| formula | case | method | remark | result |
|---|---|---|---|---|
| InGaZnO₄ in a low-density amorphous state at 5.53 g/cm³ | Zn atom (neighbours O at 2.00, 2.05, 2.12, 2.19 and 2.33 Å; H at 1.67 Å; nearest metal Ga at 2.82 Å; 1.67 Å from the defect) at interstitial H (charge -1; as H on metal; nearest metals Zn at 1.7 Å, Ga at 1.8 Å, Zn at 2.2 Å, Ga at 2.9 Å and Ga at 3.1 Å) | LAK ΔSCF on r2SCAN geometries | not checked against measurements; a learned potential made the glass; usually not the lowest form at this charge; without the cell's charged background, about 0.2 eV higher per unit of positive charge | Zn 2p core-level binding energy shift relative to the Zn average in the defect-free film -0.51 eV |
| dehydrated amorphous SiO₂ with strained, exposed Si sites and 1.4 free OH/nm² | C atom (in C9H17N2Zr; bonded to H, 2 C and Zr; one of 5 alike) of reacted ZrCp(NMe2)3 (split into C9H17N2Zr (on O) and C2H6N (on Si)), coverage 0.69 per nm² | PBEsol ΔSCF on r2SCAN+rVV10 geometries | its lab check passed, but had no case like this; one small patch, and a learned potential made the glass; the surface is metastable, as it has a lower form; other products may be lower | C 1s core-level binding energy (CLBE, from the surface's pre-adsorption vacuum level, aligned to one measured peak) 289.89 eV |
| O₃ adsorption complex on OH-covered amorphous HfO₂, with 6.7 OH groups/nm² | coverage 0.84 per nm², intact | r2SCAN+rVV10 | the gap nearly closes, so it's sensitive to the cell and method; one small patch, and a learned potential made the glass | sum of the net atomic Bader charges over the adsorbate -0.49 e; VL shift upon adsorption 0.29 eV; modulus of the adsorbate's Hirshfeld-projected spin magnetic moment 0.54 Bohr magnetons |
| pristine Ru(101̄0) | reaction H2 → H* + H*, 0.92 nm² cell, gas at 10 Pa | transition-state theory on r2SCAN+rVV10 | this method missed its lab check on barriers; no saddle was found; r2SCAN+rVV10's magnetism here may be an artefact | lg of the reactive collision probability at the surface at 250 °C 0.0 |